Computed values

compound	symmetry	case	functional	remark	result
VGaO₂	No. 166	-	PET-OMAD-S (machine-learned potential)	-	volume 11 Å³/atom
C₂₀H₁₄S₂	No. 14	-	r²SCAN+D3(BJ)	-	mean electron effective mass 2.22 m_e
α-SnSe	No. 62	+4.5% shear strain between [100] and [001]	r²SCAN+rVV10	-	mean distance to the nearest neighbour 2.753 Å; shortest distance from Sn to its first shell of neighbours 2.746 Å; longest distance from Sn to its first shell of neighbours 2.779 Å
Sr₂Te₃	No. 2	-	PBEsol	-	formation energy -1.3 eV/atom
Hf₄CrN₅	No. 166	-	PET-OMat-S (machine-learned potential)	without LO-TO splitting	highest zone-center phonon frequency 539 cm-1
Fe₃Co₃Cu₄	No. 156	-	EAM (force field)	-	volume 12 Å³/atom
FeCo2Rh	C2/m	-	PBEsol	-	calculated band gap 0.0 eV
Cd₂Pb	No. 225	-	vdW-DF-cx	-	calculated band gap 0.0 eV